Simulation summary

When a neutral N vacancy in Ba3N (P-31m) (24-atom cell, Ba-rich) is calculated with r²SCAN+D4 (remark: doubtful: it includes the strain energy of another functional's geometry), the formation energy E_f is 0.53 eV. We ran PBE on the neutral Si self-interstitial (Siᵢ) in hexagonal diamond Si (36-site supercell, all Δμ = 0 relative to the elemental phases) (remark: doubtful: it includes the strain energy of another functional's geometry) and found that its formation energy E_f is 3.33 eV.